Calculated properties

With DFT-HSE06, we obtain for Sc_Al–Y_Al in 2H-AlN (charge -1, spin 1/2, about C1 symmetry, nucleus: Al with 4 N at 1.86 to 1.93 Å, 3.04 Å from the atom with the most spin) a quadrupole coupling eQVzz/h of ²⁷Al of -4.04 MHz, a field-gradient asymmetry η of 0.63, a net spin on the atom (in its Voronoi cell) of 0.112 electrons, a net s spin on the atom (in its PAW sphere) of 0.001 electrons, a net p spin on the atom (in its PAW sphere) of 0.013 electrons and a net d spin on the atom (in its PAW sphere) of 0.011 electrons.